crystal; space group; method; largest lasting moment of a d shell in the paramagnet [μB]; largest instantaneous moment of a d shell [μB]; mass enhancement of the quasiparticles
NbSiBi; P4/nmm, no. 129; PBEsol+DMFT; 0.000; 1.730; 1.077